tetragonal (P42/nmc) ZrO2 with Y on 12.5% of the cation sites and Ta on 12.5% of the cation sites, stress-free, one quasi-random Zr24Y4Ta4O64 cell by hybrid DFT (HSE06) (remark: the same calculation in r2SCAN+rVV10 missed its lab check) → orientationally averaged static dielectric constant, clamped cell 37.7, lowest principal static dielectric constant at constant strain 23.4, intermediate principal value of the clamped static dielectric tensor 43.5, highest principal static k value at fixed strain 46.3
a-InGaZnO₄ (low density, 5.53 g/cc), O atom (bonded to 2 In, 1 Ga and 1 Zn at 1.87 to 2.43 Å), defect-free, quenched sample 4 by DFT (r2SCAN) (remark: such values missed their lab check; a learned potential made the glass) → electric quadrupole coupling constant C_Q of the O-17 nucleus -2.72 MHz, η (EFG) 0.81
FSG (SiOF) with 7 at.% F (modeled as Si₃₆F₈O₆₈), reaction Si-F + H2O → Si-OH + HF of one molecule with one Si-F bond, at one 1.58 Å bond picked for a low product, with the attacked Si bonded to 1 F and 3 O, and the leaving F to 1 Si, at the transition state by r2SCAN+rVV10 (remark: the glass is a bond-switching model) → Bader effective charge of the Si being attacked 3.27 e, net atomic charge of the leaving F from Bader analysis -0.79 e, net Bader charge on the reacting molecule's O -1.41 e, q_Bader(transferred H) 0.69 e
CO2 adsorbed on 4H-SiC(0001), with one H on each top Si atom, coverage 1.02 per nm², intact by r2SCAN+rVV10 → sum of the net atomic Bader charges over the adsorbate -0.02 e, E_vac(after adsorption) − E_vac(before adsorption) 0.00 eV
aluminum antimonide (AlSb), Te on the Sb site (Te_Sb), charge +1, no free-carrier scattering by HSE06 (partly with r2SCAN force constants) + T-matrix and Boltzmann transport (remark: the same calculation in r2SCAN missed its lab check on dopants that give free carriers; the defect's scattering is probably a little low) → defect density threshold for 10% suppression of κ_ph at room temperature 5.9e+19 per cm³
bare W(110), bis(diethylamino)silane adsorbed on a full inhibitor layer of butanethiol (bound by BuSH → C4H9* + S* + ½ H2; 2.7 per nm²), less one molecule per cell,, 1.48 nm² cell by transition-state theory on r2SCAN+rVV10 (remark: not checked against measurements; with estimated vibrations) → Arrhenius activation energy of molecular desorption at 250 °C 3.12 eV, log10 of the prefactor of molecular desorption in s⁻¹ at 250 °C 20.5, log10(k_des/s⁻¹) for molecular desorption at 150 °C -16.7, log10(k_des/s⁻¹) for molecular desorption at 250 °C -9.6, log10(k_des/s⁻¹) for molecular desorption at 350 °C -4.8
gas-phase dissociation SiF3(Me-amd) → SiF2(Me-amd) + F, Me-amd: N,N'-dimethylacetamidinato by PBE0-D3(BJ)//ωB97X-D3(BJ) (remark: not checked against measurements) → BDE at 0 K 6.66 eV
aqueous oxidation of the Si-Si bond of SiH(OSiH3)2-SiH3 (a cluster model of silicon's native oxide) by HO2⁻, 3 further explicit waters, etchant at 1 mol/L, multistep oxidation by ωB97M-V/SMD//B3LYP-D4 (remark: this method missed its lab check) → electronic complexation energy (reactant complex minus separated reactants) -27.3 kJ/mol, relative electronic energy of the adduct intermediate (separated reactants set to zero) -85.1 kJ/mol, electronic energy of the second transition state relative to the separated reactants (Si-O forms, Si-Si breaks and O-O breaks) -40.6 kJ/mol, E_el(product complex) − E_el(separated reactants) -622.7 kJ/mol
an O vacancy near the interface of orthorhombic Hf0.5Zr0.5O2(100) on amorphous SiO2, 5.9 Å into the orthorhombic Hf0.5Zr0.5O2 from interface 1, total charge +1, reaction: H in the O vacancy → the vacancy + H on a nearby anion by hybrid DFT (HSE06) (remark: one path at one site in one model; not checked against measurements) → energy barrier from the initial state to the transition state 2.81 eV, E_TS − E_FS 0.08 eV, energy change of the reaction (products minus reactants) 2.73 eV
Ruddlesden-Popper Sr4Ti3O10 with 4 Ca for Sr in 2 formula units, lowest arrangement found, stress-free, space group Aea2, the ideal Ruddlesden-Popper cell's axes a ≤ b, single domain at 0 K and fixed strain by r2SCAN+rVV10 with PBEsol's Born charges and ε∞ (remark: this method missed its lab check; the Ruddlesden-Popper cell can't hold tilts that may lower it; the cell is polar, so this may be a frozen ferroelectric's response) → avg. static dielectric constant κ 110, static dielectric tensor component ε_aa 145, static dielectric constant along b 145, static dielectric constant along c 38.1
Co(CH₂CHCH₂)(CO)₃* + H* → Co(CO)₃* + CH₃CHCH₂* on CoSi(100) (Co/Si termination) by harmonic transition-state theory on rev-vdW-DF2 (remark: this method missed its lab check on barriers; the saddle is only one stage's, and another may be higher; DFT didn't follow the whole path) → base-10 logarithm of the per-site forward rate constant in s⁻¹ at 200 °C and unit coverages 5.2, base-10 logarithm of the per-site forward rate constant in s⁻¹ at 300 °C and unit coverages 6.8, base-10 logarithm of the per-site forward rate constant in s⁻¹ at 400 °C and unit coverages 7.9, log₁₀(k_−1/s⁻¹), reverse step, per site with θ = 1 for each reacting adsorbate, T = 300 °C -9.4
a-Rh₈₀Al₂₀, melt-quenched by DFT (PBEsol) (remark: one sample is partly crystalline; a learned potential made the glass) → shortest d(Al–Al) 2.73 Å, shortest d(Al–Rh) 2.36 Å, shortest d(Rh–Rh) 2.45 Å